SCAN+rVV10 gives γ'-MoC (12 GPa) an electronic DOS in a window of about ±0.2 eV centered on the Fermi energy of 0.314 states/eV per atom.